## triclinic Sn2Mo3F13 (P-1, triclinic)
GGA-PBE results
theoretical direct band gap: 1.77 eV